Computed values

Q: What does r2SCAN meta-GGA give for an ordered alloy with Mn on 1 of 16 W sites in W (space group Im-3m) (neutral W15Mn cell of symmetry Pm-3m, in tension along [100], other stresses relaxed)?
A: The magnetic moment per 16-atom cell at 12.5% tensile strain is 2.75 Bohr magnetons, the magnetic moment per 16-atom cell at 15% tensile strain is 2.81 Bohr magnetons, the magnetic moment per 16-atom cell at 17.5% tensile strain is 2.88 Bohr magnetons and the magnetic moment per 16-atom cell at 20% tensile strain is 3.06 Bohr magnetons.

Task: estimate the DFT (PBEsol) result for Co (space group P63/mmc) (in shear on (10-10) along [0001], other stresses relaxed).
Answer: total magnetization per 2-atom cell under 0% shear strain 3.14 Bohr magnetons, total magnetization per 2-atom cell under 1.4% shear strain 3.14 Bohr magnetons, total magnetization per 2-atom cell under 3.5% shear strain 3.14 Bohr magnetons, total magnetization per 2-atom cell under 7% shear strain 3.15 Bohr magnetons, total magnetization per 2-atom cell under 8.8% shear strain 3.16 Bohr magnetons and total magnetization per 2-atom cell under 9.7% shear strain 3.16 Bohr magnetons